First-principles data

formula; space group; case; theory; remark; result
Y-substituted wurtzite GaN (50% cation-site substitution); -; stress-free, one quasi-random Ga24Y24N48 cell, single domain; r2SCAN+rVV10; this method missed its lab check; "piezoelectric modulus d33 39.5 pm/V; piezoelectric modulus d31 -17.1 pm/V; piezoelectric modulus d15 -2.8 pm/V; effective piezoelectric coefficient d33,f of a clamped film along c 15.62 pm/V"
atomic Cl adsorbed on N-terminated ε-TaN(10-11); -; -; detailed balance with unit sticking on rev-vdW-DF2; this method missed its lab check on binding energies; "log10 k_des (s⁻¹) at 200 °C -36.1; log10 k_des (s⁻¹) at 300 °C -27.3; log10 k_des (s⁻¹) at 400 °C -21.1"
scission of chemisorbed Rh(CH2CHCH2) into adsorbed Rh and adsorbed CH2CHCH2 on Al/Rh-terminated RhAl(110); -; -; RPBE//rev-vdW-DF2; this method puts whole depositions too far uphill; surface reaction energy ΔE, each adsorbate in its own cell 0.49 eV
polar orthorhombic (Pca21) ZrO2 with Gd on 6.25% of the cation sites and Ta on 6.25% of the cation sites; -; stress-free, one quasi-random Zr28Gd2Ta2O64 cell, single domain, axis 1 the long one and 3 along the polarization as counted from fluorite; hybrid DFT (HSE06); not checked against measurements; "stiffness matrix element C11 331 GPa; stiffness matrix element C22 393 GPa; stiffness matrix element C33 384 GPa; stiffness matrix element C23 128 GPa; stiffness matrix element C13 97 GPa; stiffness matrix element C12 128 GPa"
non-crystalline In–Ga–Zn oxide with [In]:[Ga]:[Zn] = 1:1:2; -; "Ga atom (bonded to 4 O; 3.52 Å from the defect) at interstitial H (charge +1; as a hydroxyl; nearest metals Zn at 2.3 Å, In at 2.6 Å, In at 2.8 Å, Ga at 2.8 Å and Zn at 3.3 Å)"; HSE06 on r2SCAN geometries; "such values missed their lab check; a learned potential made the glass"; ⁷¹Ga QCC (C_Q) 17.4 MHz
am-InGaZnO4; -; "O atom (neighbours Ga at 1.85 Å (which has 4 O), In at 2.09 Å (5 O), In at 2.23 Å (5 O); 2.83 Å from the defect) at an O vacancy (charge +2; the missing O was bonded to 3 In and 1 Ga; nearest metals In at 2.2 Å, Ga at 2.2 Å, In at 2.4 Å, In at 2.9 Å and Zn at 3.5 Å), 1 eV broadening, energy scale calibrated to ZnO's measured peak"; r2SCAN with half a core hole; "such values missed their lab check; a learned potential made the glass"; "O K-edge XANES onset energy at σ = 0.25 Mb 531.68 eV; centroid energy of the O K-edge absorption spectrum between 528 and 548 eV 538.51 eV; position of the 1st of 3 absorption peaks at the O K edge 533.5 eV; O K-edge absorption peak energy (2nd of 3 peaks) 537.1 eV; photon energy at the 3rd of 3 O K-edge absorption maxima 539.1 eV"
rutile TiO2 with 1 B for Ti and 1 Ta for Ti in 8 formula units; -; lowest arrangement found, stress-free, space group P1, the ideal rutile cell's axes a ≤ b; r2SCAN+rVV10; "not checked against measurements; the cell is polar, so this may be a frozen ferroelectric's response; undoped rutile TiO2 comes out much too soft; includes local shifts around the defects"; polarization estimated from nominal ionic charges 26.5 μC/cm2
Ge(001)-(2×1), bare except at the reaction site; -; "reaction In(CH3)2* → InCH3* + CH3* (decomposition of an adsorbed fragment; the group's CH3 moves to a surface Ge atom that is bonded to its site, and its In atom bonds to a surface Ge atom that is two bonds from its site) at neighbouring atoms of two dimers in one row (Ge-In(CH3)2 and Ge-CH3), 2.56 nm² cell"; r2SCAN+rVV10; "this method missed its lab check on barriers; a lower path may exist; the surface rearranged as it relaxed"; "activation energy barrier (E_a) 0.70 eV; reverse activation barrier E_a(rev) 1.64 eV"
e + TeH(NCO) → NCO + TeH+ + 2e (dissociative ionization, gas phase); -; -; CCSD(T)//ωB97X-D3(BJ); not checked against measurements; thermochemical onset at 0 K 11.42 eV
R-stacked bilayer WSe2 sliding from the AbA BcB to the AbA CaC configuration; -; sites lettered from the bottom, anions in capitals; rev-vdW-DF2; "not checked against measurements; sensitive to the choice of valence shells"; "interlayer cohesive energy 22.26 meV Å⁻²; interlayer sliding barrier 16.40 meV per unit cell; lateral sliding barrier divided by the in-plane cell area 1.741 meV Å⁻²; peak interlayer shear stress τ_max 463 MPa"
GaAl7N8; Cm, monoclinic; chromium dopant on a gallium site, an ordered alloy; DFT (r2SCAN); -; "distance between Cr and its nearest neighbor N in the 0 charge state 1.96 Å; magnitude of the Cr displacement from its lattice site for defect charge 0 0.07 Å; distance between Cr and its nearest neighbor N in the -1 charge state 2.02 Å; magnitude of the Cr displacement from its lattice site for defect charge -1 0.04 Å; distance between Cr and its nearest neighbor N in the -2 charge state 2.09 Å; magnitude of the Cr displacement from its lattice site for defect charge -2 0.13 Å"
arsenic-doped germanium (Fd-3m) with a substitutional dopant concentration of 3.4×10²⁰ cm⁻³ (0.781 at.%); -; periodic array of neutral dopants, at the undoped r2SCAN lattice, no spin-orbit coupling, conduction band edge taken at L; LAK on r2SCAN geometries; not checked against measurements; "host-core-aligned shift of the valence band maximum (VBM) with doping -0.029 eV; spectral weight P_Km(k) of the valence band edge state 99 %; As contribution to the valence band maximum 0.6 %; ΔE_CBM (doped minus undoped, host cores aligned) -0.055 eV; retained spectral weight at the conduction band minimum (CBM) 96 %; arsenic character of the conduction band edge 1.7 %"
bare Ru(0001); -; "reaction Hf(NMe2)4 → C8H23HfN4* + H* (by C-H scission; Hf(NMe2)4 = tetrakis(dimethylamido)hafnium) at a full inhibitor layer of methanesulfonic acid (bound by MeSO3H → CH3SO3* + ½ H2; 5.7 per nm²), 1.57 nm² cell"; optB88-vdW//r2SCAN+rVV10; "not checked against measurements; an inhibitor lifts off the surface, over an unknown barrier; includes a rearrangement of the surface; the inhibitors move aside, over an unknown barrier"; "E_TS relative to the separated reactants -0.17 eV; activation energy from the adsorbed state 0.68 eV; shift of the transition-state energy by the inhibitor, inhibited less uninhibited surface, each at its best site 2.55 eV"
complex of one oxygen vacancy and added NH near the boundary between an amorphous SiO2 film and the underlying amorphous InGaZnO4 (atomistic model 2); -; 2.3 Å into the amorphous InGaZnO4 from interface 1; hybrid DFT (HSE06); "one site in one model; includes a wider rearrangement of the stack; not checked against measurements"; BE relative to a free NH radical (positive = bound), charge state 0 initial and final 5.11 eV
the reaction Ta(CH3O)2* → Ta(CH3O)* + CH3O* on Al-terminated Al3Ta(110); -; -; rev-vdW-DF2; this method puts whole depositions too far uphill; surface reaction energy ΔE, each adsorbate in its own cell 0.27 eV
TiO2; P4_2/mnm, tetragonal; shear displacement by [100] across the (001) plane, between atomic planes 1.48 Å apart; HSE06 on r2SCAN geometries; "not checked against measurements; the crystal is soft or unstable, so it depends on the cell's height; the crystal came apart on this path, so it's no barrier to slip"; unstable stacking-fault energy, relaxed only along the normal 3252 mJ/m²
beta-Si3N4; P6_3/m, hexagonal; zirconium dopant on a silicon site, net spin 0 μB at charge 0 and 1 μB at charge -1; HISS; such values missed their lab check; "vertical luminescence energy for conduction-band electron capture, initial defect charge 0 0.78 eV; vertical electron photoionization energy of the defect in charge state -1 2.51 eV; photon energy of vertical emission on hole capture at charge -1, if radiative 4.11 eV; vertical photoionization energy for hole emission from charge state 0 5.84 eV"
polycrystalline C11b MoSi2 interconnect line with a 1 nm nonconducting liner; -; trench twice as deep as wide, 295 K, diffuse walls, grains as long as the conductor is wide; PBEsol + a Boltzmann-Landauer line model; "not checked against measurements; some of the line model's inputs missed their lab checks; the grain boundaries' resistance may depend on the cell; the grain boundaries' resistance may not be converged"; "interconnect line resistance per unit length, trench width 8 nm 54400 Ω/μm; interconnect line resistance per unit length, trench width 10 nm 24500 Ω/μm; interconnect line resistance per unit length, trench width 15 nm 6250 Ω/μm; interconnect line resistance per unit length, trench width 20 nm 2490 Ω/μm; interconnect line resistance per unit length, trench width 50 nm 158 Ω/μm; interconnect line resistance per unit length, trench width 12 nm 13100 Ω/μm"
hydrogen interstitial (H_i) in amorphous In-Zn oxide with In:Zn = 1:5; -; 150-atom sample no. 6, Fermi level at the conduction band minimum, against ½H2; HISS; "a learned potential made the glass; not checked against measurements; includes a lasting rearrangement of the glass"; lowest formation energy over all sites for a hydroxyl next to two trapped electrons at charge -1 0.40 eV
amorphous ternary oxide containing indium and zinc in a mole ratio of 1 to 2; -; "Zn atom (bonded to 4 O; 3.73 Å from the defect) at an O vacancy (charge 0; the missing O was bonded to 2 In and 2 Zn; nearest metals In at 1.5 Å, Zn at 1.9 Å, In at 2.6 Å, Zn at 3.0 Å and Zn at 3.0 Å)"; LAK on r2SCAN geometries; "such values missed their lab check; a learned potential made the glass"; ⁶⁷Zn NQCC (C_Q) 17.8 MHz
Ni3Ga; Pm-3m; superlattice intrinsic stacking fault on (111), with a shift of 1/3[-1-12]; RPBE on r2SCAN geometries; the same calculation in r2SCAN missed its lab check; planar fault energy -24.1 mJ/m²
gaseous InClBr2; -; name: dibromochloroindium; PBE0-D3(BJ)//ωB97X-D3(BJ); not checked against measurements; "vertical IE 10.62 eV; IP_ad 10.16 eV; EA_v 1.28 eV; EA_adiab 2.45 eV; anion vertical detachment energy 3.36 eV"
SiI* + H* → HI* + Si* step on the Si-terminated (112) facet of tetragonal WSi2; -; -; harmonic transition-state theory on RPBE//rev-vdW-DF2; only an estimate, as no saddle converged; "log10 k_fwd (s⁻¹ per site, unit coverages) at 200 °C -1.2; log10 k_fwd (s⁻¹ per site, unit coverages) at 300 °C 1.6; log10 k_fwd (s⁻¹ per site, unit coverages) at 400 °C 3.5; 300 °C reverse rate constant per site at unit coverages, log10(k/s⁻¹) 11.7"
atomic I adsorbed on Ni-terminated δ-Ni2Si(100) (axes b < a < c); -; -; RPBE//rev-vdW-DF2; the same calculation in rev-vdW-DF2 missed its lab check on binding energies; "adsorption Gibbs free energy ΔG_ads(T, p) at T = 200 °C and p = 10 Pa, harmonic approximation -1.53 eV; adsorption Gibbs free energy ΔG_ads(T, p) at T = 300 °C and p = 10 Pa, harmonic approximation -1.33 eV; adsorption Gibbs free energy ΔG_ads(T, p) at T = 400 °C and p = 10 Pa, harmonic approximation -1.12 eV"